DFT results

HfNb2Re (Immm), (114) surface by r2SCAN -> E_surf 2.6 J m⁻²
rubidium-intercalated graphite (RbC8), (001)-oriented surface by r2SCAN -> E_surf 0.2 J m⁻²
monoclinic Cs3BP2 (C2/c), (001)-oriented surface by r2SCAN -> E_surf 0.2 J m⁻²
cubic Hf6Co16Ge7 (Fm-3m), (100)-oriented surface by r2SCAN+rVV10 -> E_surf 2.5 J m⁻²